rutile TiO2 with 1 Dy for Ti and 1 Ta for Ti in 8 formula units, lowest arrangement found, stress-free, space group Cm, the ideal rutile cell's axes a ≤ b by PBEsol (remark: not checked against measurements) => lattice constant a 4.704 Å, b-axis length 4.704 Å, unit-cell edge length c 3.027 Å, formula unit volume Vfu 33.47 Å³, maximum angular distortion of the unit cell from 90° 2.1 degrees